Calculated properties

trigonal NaYZn2Te4 (space group P-3m1) was studied in r2SCAN+rVV10, where its formation energy from the elements equals -1.00 eV atom⁻¹.
Within r2SCAN+U, weberite-type Ba2U2O7 is found to have a formation energy from the elements of -3.54 eV atom⁻¹. When Ba2U2O7 (phase not stated) is measured, the formation enthalpy is -3740 kJ/mol (298.15 K, solution calorimetry).
Within r2SCAN meta-GGA, Pd2Cu11Zn7 (space group P4/mmm) is found to have a formation energy from the elements of -0.17 eV atom⁻¹.
Within r2SCAN+rVV10, hexagonal NbOF (space group P63mc) is found to have a formation energy from the elements of -2.63 eV atom⁻¹.